Simulation summary

Crystal, Space group, System, Method, Cleaving energy [J m⁻²]
triclinic GaSe2, "P-1, No. 2", "isolated sheet, thickness 1 layer", rVV10, 0.36